Q: What does HSE06 give for a nitrogen monovacancy (V_N) in 2H-aluminum nitride (charge 0, spin 1/2, about Cs symmetry, nucleus: Al with 4 N at 1.88 to 1.89 Å, 3.05 Å from the atom with the most spin) (remark: the isotropic part lacks core polarization)?
A: The smallest-magnitude principal component of A(²⁷Al) is 18.4 MHz, the aluminum-27 A-tensor principal value ranked second by magnitude is 18.6 MHz and the largest-magnitude principal value of the ²⁷Al hyperfine tensor is 23.5 MHz.

Task: estimate the transition-state theory on optB88-vdW//r2SCAN+rVV10 result for tetrakis(ethylmethylamido)hafnium adsorbed on bare amorphous HfO2 (1.19 nm² cell, gas at 10 Pa) (remark: not checked against measurements; crowded by its periodic images; one patch of a glass that a learned potential made; the adsorbed molecule has a nearly broken bond).
Answer: log10 of the equilibrium fractional coverage by the intact molecule at 250 °C, ignoring reactions 0.0